Computed values

compound, symmetry, system, method, remark, isotropic ²⁷Al hyperfine coupling a [MHz], axial ²⁷Al hyperfine coupling b (A∥ = a + 2b) [MHz]
alpha-Al2O3, R-3c, "Ca-N pair (Ca_Al–N_O), charge +1, spin 1/2, about C1 symmetry, nucleus: Al with 6 O at 1.83 to 2.01 Å, 2.63 Å from the atom with the most spin", PBEsol on HSE06 geometries, this charge is never the stable one; the isotropic part lacks core polarization, 18.6, 1.80
wurtzite AlN, P63mc, "Hf-S pair (Hf_Al–S_N), charge 0, spin 1, about C3v symmetry, nucleus: Al with 4 N at 1.86 to 1.96 Å, 2.78 Å from the atom with the most spin, mean of 3 alike", r²SCAN on HSE06 geometries, the isotropic part lacks core polarization, 5.33, 0.38